DFT results

Crystal & Space group & Method & Remark & Result \\
\hline
DyIr2Si2 & P4/nmm, No. 129 & r2SCAN & - & absorption of a small sphere in water (400 to 700 nm) 18 μm²/μm³; absorption of a small sphere in water (700 to 1350 nm) 6.6 μm²/μm³ \\
monoclinic CoFe$_{2}$Mn$_{6}$ & P2$_{1}$/m & r2SCAN & - & states at the Fermi level per eV per atom of its element (Mn 3d) 0.35; states at the Fermi level per eV per atom of its element (Fe 3d) 0.62; states at the Fermi level per eV per atom of its element (Co 3d) 0.34 \\
cubic AlAuCr$_{4}$S$_{8}$ & F$\bar{4}$3m & r2SCAN & - & mean spins with what they induce (Cr) 3 μB \\
tetragonal CaMn$_{2}$O$_{5}$S$_{2}$Sr$_{3}$ & I$\bar{4}$m2 & r2SCAN & - & electron mass (in the ab plane) 0.60 m_e \\
tetragonal Sb$_{2}$ScZr & I4$_{1}$/amd & r2SCAN+rVV10 & - & unscreened plasma energy of free electrons 3.94 eV; least unscreened plasma energy over polarisations 3.04 eV; lowest plasmon 16.28 eV; sunlight absorbed by an opaque piece 54 %; daylight through a 10 nm film 31 %; width of hyperbolic range 0.00 eV \\
monoclinic O$_{7}$P$_{2}$Zr & P2$_{1}$/c & HSE06 & - & calculated band gap 6.34 eV \\
HfZrPd & I4mm & r2SCAN & - & states at the Fermi level 0.62 per eV per atom \\
BaCaZnO3 & Cmcm, No. 63 & r2SCAN & elastically unstable & elastic constant (C44) -20.0 GPa; elastic constant (C55) 58.8 GPa; elastic constant (C66) 40.6 GPa \\